Calculated properties

With r²SCAN+SOC, we obtain for electron carriers in beta-SnS (No. 63) (remark: The undoped crystal's own electrons and holes change the coefficient by 10 μV/K or more up to 10¹⁸ per cm³ at 600 K and up to 10¹⁹ at 900 K, and the second set's often at heavier doping and lower temperature too. Those values, of which some even have their sign reversed, hang on the gap, and on giving electrons and holes the same relaxation time. r2SCAN usually makes a gap too narrow. HSE06 gives these bands a gap of 0.55 eV) a thermoelectric power (TEP) at 600 K with doping of 1e+18 per cubic centimetre of -142 uV/K, a thermoelectric power (TEP) at 600 K with doping of 1e+19 per cubic centimetre of -254 uV/K and a thermoelectric power (TEP) at 600 K with doping of 1e+20 per cubic centimetre of -100 uV/K. Calculations on valence-band holes in Zr(H₂PO₄)(PO₄)·2H₂O (No. 4) with HSE06+SOC (remark: The holes are so heavy that they may hop rather than move in bands, which the calculation assumes) yield a thermoelectric power (TEP) at 600 K with doping of 1e+18 per cubic centimetre of 799 uV/K, a thermoelectric power (TEP) at 600 K with doping of 1e+19 per cubic centimetre of 601 uV/K, a thermoelectric power (TEP) at 600 K with doping of 1e+20 per cubic centimetre of 403 uV/K and a thermoelectric power (TEP) at 600 K with doping of 1e+21 per cubic centimetre of 207 uV/K.